Computed values

formula	symmetry	theory	result
tetragonal ZrAgGa$_{2}$	#123	PET-OMAD-S (machine-learned potential)	volume 17.1 Å³/atom
LaSbO4	I41/a	r2SCAN	mean electron mass 0.48 m_e